Compound	Space group	Functional	Remark	Direct absorption onset at α = 1 μm⁻¹ [eV]	Calculated absorption onset relative to the band gap [eV]	Direct absorption onset at α = 10 μm⁻¹ [eV]	Direct-transition absorption coefficient α(589 nm) [per μm]	Ideal PCE at 0.5 μm absorber thickness (direct transitions only) [%]
C8H20N2NiO6	P21/c	r2SCAN+rVV10 shifted to the HSE06 gap	-	6.94	1.64	7.21	0.00	0.0
Ba3YRhO6	R-3c	r2SCAN shifted to the HSE06 gap	-	3.93	0.07	4.15	0.00	0.1
C14H13BrO4	P-1	r2SCAN+rVV10 shifted to the HSE06 gap	-	4.00	0.04	4.03	0.00	0.0
KYGe2O6	C2/c	r2SCAN shifted to the HSE06 gap	-	5.80	0.31	6.50	0.00	0.0
Ag2HfCl6	P-31m	r2SCAN+rVV10 shifted to the HSE06 gap	-	4.13	0.11	4.24	0.00	0.0
Hg3UTe2Cl6	P21/c	r2SCAN+rVV10 shifted to the HSE06 gap	-	4.03	0.89	5.44	0.00	0.6
Sr4Cu2WMoO12	P4/m	r2SCAN shifted to the HSE06 gap	-	3.52	0.40	3.92	0.00	1.5
C11H9CeN2O7	P-1	r2SCAN+rVV10 shifted to the HSE06 gap	-	3.25	0.00	5.90	0.00	1.8
Ba3Tm4O9	R32	r2SCAN shifted to the HSE06 gap	4f levels left out	4.93	0.15	5.16	0.00	0.0
PtC10N2H8Br2Cl2	P-1	r2SCAN+rVV10 shifted to the HSE06 gap	-	4.01	0.75	4.07	0.00	0.9
Ba3SrTa2O9	P-3m1	r2SCAN shifted to the HSE06 gap	-	5.27	0.30	5.52	0.00	0.0
Cs2AsOF5	I4mm	r2SCAN shifted to the HSE06 gap	-	5.56	0.14	8.14	0.00	0.0